Computed values

OH-terminated amorphous WO₃ (4.1 groups/nm², a model for natively oxidized W) compared to OH-terminated amorphous SiO₂ (4.1 groups/nm²), initial uptake of tricarbonyl(trimethylenemethane)ruthenium after the inhibitor (dimethylamino)trimethylsilane (100 Pa; a layer with a one-molecule gap in each cell wherever it stays), p_precursor = 10 Pa | transition-state theory on r2SCAN+rVV10 (no better than guessing on published processes) (remark: this method missed its lab check on sticking probabilities; first steps on ideal surfaces, not a film's selectivity; one patch of a glass that a learned potential made; the reference surface relaxed to a lower form; the slab has a lower form; this approach missed its lab check on selectivity; uptake on SiO2 is rough; uptake on oxidised W is rough) | decades of uptake selectivity, oxidised W over SiO₂, at 150 °C: 1.6